Calculated properties

When Ge3SiO8 (space group C2/m, #12) is calculated with PW91 (remark: doubtful: it includes the strain energy of another functional's geometry), the energy relative to the P2/m ordering is -2.825 meV atom⁻¹.

We ran revPBE on NbW2Mo (space group C2/m, #12) (C2/m atomic arrangement with 67% mixed pairs) (remark: doubtful: it includes the strain energy of another functional's geometry) and found that its energy relative to the P2/m ordering is -1.067 meV atom⁻¹.

When Sn2S3Se (space group P2_1/m, #11) is calculated with HSEsol (remark: doubtful: it includes the strain energy of another functional's geometry), the energy relative to the P2/m ordering is -1.050 meV atom⁻¹.

When Sc2AlInN4 (space group Imma, #74) (Imma atomic arrangement with 46% mixed pairs) is calculated with rev-vdW-DF2 (remark: doubtful: it includes the strain energy of another functional's geometry), the energy relative to the P2/m ordering is 4.030 meV atom⁻¹.

We ran SevenNet-l3i5 (machine-learned potential) on ScInAl2N4 (space group Cmmm) and found that its energy relative to the P2/m ordering is 106.2 meV atom⁻¹.

When BiSbTe3 (space group Cm, #8) is calculated with PET-OMAD-S+D3(BJ) (machine-learned potential), the energy relative to the P2/m ordering is 0.053 meV atom⁻¹.

We ran HSE06 on Y2GaAlN4 (space group Imma, #74) (Imma atomic arrangement with 46% mixed pairs) (remark: doubtful: it includes the strain energy of another functional's geometry) and found that its energy relative to the P2/m ordering is 6.886 meV atom⁻¹.